| formula | symmetry | system | theory | remark | binding energy to the dislocation (positive if they attract, Fermi level 0.72 eV above the valence band) [eV] | binding energy to the dislocation (positive if they attract, Fermi level 2.96 eV above the valence band) [eV] |
|---|---|---|---|---|---|---|
| SiC | P63mc | interstitial Al at the Si core of the basal 30° Shockley partial, 4H polytype, Burgers vector 1/3⟨1-100⟩, line along ⟨11-20⟩, glide plane (0001), core structure: glide set, with its core atoms paired along the line, one defect per 12.3 Å of line | HSE06 on r2SCAN geometries | the same calculation in r2SCAN missed its lab check in Si | 1.36 | 3.37 |